DFT results

According to hybrid DFT (HSE06), a slab model of the (001) surface of LiYbO2 (about 7 Å thick, with yttrium in place of the outermost ytterbium) has a WF of 4.78 eV.
According to HSE06+D3(BJ), monoclinic SbAsSSe2 (Cm) has a theoretical Eg of 0.75 eV.
According to DFT (r2SCAN), Pd substituting for Cd in wurtzite CdSe (P63mc) (1 in 18) has a ΔE_sub of 2.44 eV.
At the WC level, a neutral N vacancy in CrTi3C3N (Cm) (32-atom cell) shows a mean density of states in a window of roughly ±0.4 eV centred on EF of 0.331 states/eV per atom, a degree of spin polarisation around EF of 6.40 %, a total magnetization of the cell of 1.71 μB and a largest single-site spin moment (m_max) of 1.456 μB.